DFT-PBEsol predicts that PdHfSb (P-62m, no. 189) has a density of states within about 0.2 eV of the Fermi level of 0.744 states/eV per atom.
DFT-r2SCAN gives Pd6ZrLa (P4/mmm, no. 123) (uniaxial strain ∥ [100]: -0.75%) a density of states within about 0.2 eV of the Fermi level of 0.173 states/eV per atom, an energy relative to the unstrained cell of 0.483 meV/atom and a uniaxial stress, positive in tension of -1.196 GPa.
DFT-PBEsol gives AlCu2Sr2 (R-3m, no. 166) (+2.4% (0001) biaxial strain, out-of-plane dimension fixed) a density of states within about 0.2 eV of the Fermi level of 0.672 states/eV per atom, an energy relative to the unstrained cell of 11.79 meV/atom and a mean in-plane stress, positive in tension of 2.541 GPa.
r2SCAN+SOC gives Au2Zr3 (I4/mmm, no. 139) a density of states within about 0.2 eV of the Fermi level of 1.000 states/eV per atom.
DFT (LDA) gives Cd2Ba2Sb2O (I4/mmm, no. 139) (keeping the Ba2Sr2Sb2O lattice) a density of states within about 0.2 eV of the Fermi level of 0.311 states/eV per atom.
TM predicts that MnFeCoPt (I-4m2) (on the lattice of MnFeCoNi) has a density of states within about 0.2 eV of the Fermi level of 0.958 states/eV per atom, a mean Fermi velocity of 3.235 10⁵ m/s, a spin polarisation near the Fermi level of 29.78 % and a largest spin moment on one atom of 1.947 μB.
rMS-RPBEl gives RhCr5 (P4/mmm, no. 123) (remark: doubtful) a density of states within about 0.2 eV of the Fermi level of 0.634 states/eV per atom, a spin polarisation near the Fermi level of 63.89 % and a largest spin moment on one atom of 2.362 μB.
DFT-r2SCAN predicts that HgSrAs (P-6m2, no. 187) (keeping the SrAuAs lattice) has a density of states within about 0.2 eV of the Fermi level of 0.557 states/eV per atom, a mean Fermi velocity of 5.244 10⁵ m/s, an elastic constant C11 of 89.86 GPa, an elastic constant C12 of 112.6 GPa, an elastic constant C13 of 38.18 GPa and an elastic constant C33 of 81.69 GPa.
DFT (LDA) gives BiInAu2Pd (P3m1, no. 156) a density of states within about 0.2 eV of the Fermi level of 0.452 states/eV per atom.
DFT-r2SCAN predicts that AlGa3Au2Ca2 (Cm, no. 8) (+3.6% strain along the [100] axis, no transverse cell relaxation) has a density of states within about 0.2 eV of the Fermi level of 0.280 states/eV per atom, an energy relative to the unstrained cell of 9.406 meV/atom and a uniaxial stress, positive in tension of 4.185 GPa.
DFT-r2SCAN gives Fe2PtNiN (P4/mmm) (at 10 GPa) a density of states within about 0.2 eV of the Fermi level of 0.533 states/eV per atom, a spin polarisation near the Fermi level of -67.92 %, a largest spin moment on one atom of 2.803 μB and an orbital moment of the most magnetic element of 0.044 μB.
AM05 predicts that Sc3S4 (C2/m, no. 12) ((010) in-plane biaxial strain of -0.75%) has a density of states within about 0.2 eV of the Fermi level of 0.298 states/eV per atom.
DFT-PBEsol gives Ag5Sc (C2/m, no. 12) (+2% (010) biaxial strain, out-of-plane dimension fixed) a density of states within about 0.2 eV of the Fermi level of 0.479 states/eV per atom, an energy relative to the unstrained cell of 8.996 meV/atom and a mean in-plane stress, positive in tension of 3.930 GPa.
DFT-r2SCAN gives CoSc2As (Amm2, no. 38) a density of states within about 0.2 eV of the Fermi level of 0.682 states/eV per atom and a mean Fermi velocity of 2.039 10⁵ m/s.
LAK predicts that VO (P-62m, no. 189) has a density of states within about 0.2 eV of the Fermi level of 0.645 states/eV per atom, a spin polarisation near the Fermi level of 80.39 % and a largest spin moment on one atom of 1.232 μB.
GAM gives ordered Hf0.5Zr0.5Fe2 (F-43m, no. 216) a density of states within about 0.2 eV of the Fermi level of 0.552 states/eV per atom, a spin polarisation near the Fermi level of 0.13 % and a largest spin moment on one atom of 2.208 μB.
DFT-PBEsol gives Cu4Pt2Ni (R3m, no. 160) a density of states within about 0.2 eV of the Fermi level of 0.766 states/eV per atom, a spin polarisation near the Fermi level of -38.39 % and a largest spin moment on one atom of 0.587 μB.
DFT-HSE06 gives CdAgY (C2/m, no. 12) (keeping the YAgAl lattice) a density of states within about 0.2 eV of the Fermi level of 0.634 states/eV per atom.
rev-vdW-DF2 gives ZnPt2Ge2 (P-3m1, no. 164) (external pressure of 4 GPa) a density of states within about 0.2 eV of the Fermi level of 0.414 states/eV per atom.
DFT-HSE06 predicts that Cd3Sn2Se2Te3 (C2/m) (-0.75% biaxial strain in the (001) plane) has a density of states within about 0.2 eV of the Fermi level of 0.043 states/eV per atom, an energy relative to the unstrained cell of 0.753 meV/atom and a mean in-plane stress, positive in tension of -0.585 GPa.
DFT-PBEsol predicts that Rh2CrCa (P4/mmm, no. 123) (external pressure of 6 GPa) has a density of states within about 0.2 eV of the Fermi level of 0.766 states/eV per atom, a mean Fermi velocity of 3.294 10⁵ m/s, a spin polarisation near the Fermi level of 33.01 %, a largest spin moment on one atom of 1.817 μB, a magnetocrystalline anisotropy (positive for an easy axis) of 0.067 meV/atom and a magnetocrystalline anisotropy per volume (positive for an easy axis) of 0.710 MJ/m³.
SOGGA predicts that Mn2FeCoC4 (I-4) (-1.2% uniaxial strain along [001]) has a density of states within about 0.2 eV of the Fermi level of 0.435 states/eV per atom, a spin polarisation near the Fermi level of -89.04 % and a largest spin moment on one atom of 0.712 μB.
rSCAN predicts that Ti4RuCo4Ni (P4/mmm) (+1.5% biaxial strain in the (001) plane) has a density of states within about 0.2 eV of the Fermi level of 0.889 states/eV per atom.
DFT-r2SCAN predicts that Rb3CrTe4 (I-43m) has a density of states within about 0.2 eV of the Fermi level of 0.648 states/eV per atom, a spin polarisation near the Fermi level of 98.17 % and a largest spin moment on one atom of 2.393 μB.
MS-PBEl gives Zn2Sn3Te5 (R-3m, no. 166) a density of states within about 0.2 eV of the Fermi level of 0.178 states/eV per atom.
PBEsol+SOC gives NiMnFe2 (Fm-3m, no. 225) a density of states within about 0.2 eV of the Fermi level of 1.584 states/eV per atom, a largest spin moment on one atom of 2.596 μB and a largest orbital moment on one atom, in size of 0.071 μB.
SCAN predicts that RuCo3La2Ge4 (P-4m2, no. 115) has a density of states within about 0.2 eV of the Fermi level of 0.566 states/eV per atom, a spin polarisation near the Fermi level of 13.55 % and a largest spin moment on one atom of 0.929 μB.
DFT-HSE06 gives Ir2Ga2Sn (P-3m1) a density of states within about 0.2 eV of the Fermi level of 0.354 states/eV per atom, a shear modulus (Hill average) of 51.14 GPa, a Young's modulus (Hill average) of 139.7 GPa, an elastic constant C11 of 248.2 GPa, an elastic constant C12 of 121.9 GPa and an elastic constant C13 of 134.4 GPa.
DFT-r2SCAN predicts that FeRh4 (R-3m, no. 166) (external pressure of 8 GPa) has a density of states within about 0.2 eV of the Fermi level of 1.174 states/eV per atom, a spin polarisation near the Fermi level of -12.98 % and a largest spin moment on one atom of 3.059 μB.
r2SCAN+rVV10 gives TiMo2Se3Te3 (Cm, no. 8) a density of states within about 0.2 eV of the Fermi level of 0.298 states/eV per atom.
DFT-r2SCAN gives Cr2Ta3 (I4/mmm, no. 139) ((001) in-plane biaxial strain of +3.6%) a density of states within about 0.2 eV of the Fermi level of 1.075 states/eV per atom, an energy relative to the unstrained cell of 41.75 meV/atom and a mean in-plane stress, positive in tension of 11.72 GPa.
DFT-PBEsol predicts that NiW2TiSi4 (Pm, no. 6) (+2.4% strain along the [010] axis, no transverse cell relaxation) has a density of states within about 0.2 eV of the Fermi level of 0.704 states/eV per atom, an energy relative to the unstrained cell of 6.316 meV/atom and a uniaxial stress, positive in tension of 6.000 GPa.